Computed values

When Cu(100), with half a layer of Cl in fourfold hollows (c(2×2)) is calculated with r2SCAN on r2SCAN+rVV10 geometries, the workfunction is 5.37 eV.